amorphous In-Zn-O with In:Zn = 1:2, In atom (neighbours O at 2.10, 2.16, 2.19, 2.20 and 2.23 Å; nearest metal Zn at 2.95 Å; 2.63 Å from the defect) at an O vacancy with one H 3.9 Å away (charge 0; as H on metal; the missing O was bonded to 1 In and 3 Zn; the metals nearest to the vacant site are In at 1.9 Å, Zn at 1.9 Å, In at 2.4 Å, In at 2.6 Å and Zn at 3.2 Å); LAK on r2SCAN geometries (remark: a learned potential made the glass; it may ionize in a larger cell; this form is never the stable one in HSE06); s-orbital spin population in the atom's PAW sphere: 0.000 electrons; p-orbital spin population in the atom's PAW sphere: 0.000 electrons; d component of the site-projected spin magnetisation (PAW sphere): 0.002 electrons
BH2 adsorbed on Pt(111); r2SCAN+rVV10//rev-vdW-DF2 (remark: the same calculation in rev-vdW-DF2 missed its lab check; some starts fell apart, so it may be short-lived); energy of formation from BH3(g) and H2(g): -2.43 eV
solid Al(C9H15O2)3 (C9H15O2 has SMILES CCCCC(C(C)=O)=C(C)[O-]), molecular crystal, space group P-1, 2 formula units per primitive cell, hypothetical packing copied from the Co analogue; r2SCAN-D4//rev-vdW-DF2 (remark: the same calculation in rev-vdW-DF2 missed its lab check on differences between like compounds); E_sub (no ZPE or thermal corrections): 179.8 kJ mol⁻¹; sublimation enthalpy at 298 K, estimated as the static lattice energy magnitude minus 2RT: 174.8 kJ mol⁻¹; van der Waals (D4) contribution to the static-lattice sublimation energy: 112.2 kJ mol⁻¹
wz-AlN:Ca,Hf with 16.7% Ca and 16.7% Hf as percentages of all cation sites, (0001) film at -3% biaxial strain, one quasi-random Al32Ca8Hf8N48 cell, uniform polarization reversal through the layered hexagonal structure; GGA-PBEsol (remark: not checked against measurements; the saddle didn't fully converge; the band's highest image may be no saddle); ΔEsw (switching barrier): 439.5 meV per formula unit